Compound & Symmetry & Case & Functional & Remark & Pair binding energy (negative = bound) [eV] \\
\hline
triclinic Ba$_3$AlSb$_2$SO$_8$ & P$\bar{1}$, #2 & closely spaced impurity pair & SG4 & doubtful: it includes the strain energy of another functional's geometry & -0.660 \\
triclinic Zr$_8$ZnO$_9$ & P1, #1 & closely spaced impurity pair & HSE & doubtful: it includes the strain energy of another functional's geometry & -0.672 \\
triclinic Cd$_3$Zn$_6$Se$_3$AsTe$_5$ & P1, #1 & closely spaced impurity pair & GGA-PBEsol & doubtful: the reference from which the result counts may be unsound & 0.095 \\
monoclinic BeZn$_8$Te$_9$ & Cm, #8 & closely spaced impurity pair & HISS & doubtful: it includes the strain energy of another functional's geometry & -0.005 \\
Be6Nb8V & P4/mbm & middle pair & HSE & doubtful: it includes the strain energy of another functional's geometry & -0.017 \\
triclinic PdPt$_{11}$Te$_6$ & P1, #1 & closely spaced impurity pair & HSE & doubtful: it includes the strain energy of another functional's geometry & 0.202 \\
triclinic Ba$_2$Sr$_2$Ge$_2$AsSe$_7$ & P1, #1 & closely spaced impurity pair & SevenNet-l3i5 (machine-learned potential) & - & -0.581 \\
triclinic In$_2$Ta$_2$CO$_7$ & P1, #1 & dopant pair: middle & optPBE-vdW & doubtful: it includes the strain energy of another functional's geometry & -0.248 \\
tetragonal Pd$_8$TaIn$_7$ & I4mm, #107 & closely spaced impurity pair & r²SCAN & doubtful & -0.254 \\
Hf11WO3 & P1 & far pair & HSE & doubtful: it includes the strain energy of another functional's geometry & -0.035 \\
monoclinic Ag$_{11}$AuSn$_4$ & Pm, #6 & closely spaced impurity pair & GGA-PBEsol & - & 0.037 \\
orthorhombic YSc$_6$Se$_7$S & Pmm2, #25 & two solute atoms far from each other & HSE & doubtful: it includes the strain energy of another functional's geometry & 0.360 \\
monoclinic Ta$_2$Mo$_2$SSe$_6$I & Cm, #8 & two solute atoms far from each other & HSE06+D3(BJ) & doubtful: it includes the strain energy of another functional's geometry & 0.175 \\
Zr2Sn4S5ClSe6 & Cm & far pair & LDA & - & 0.194 \\
Ga6Al9As2P10Sb3 & C2 & middle pair & LDA & doubtful: it includes the strain energy of another functional's geometry & 0.029 \\
Pd7WAl16 & P4/mmm & far pair & revTPSS & doubtful: it includes the strain energy of another functional's geometry & -0.154 \\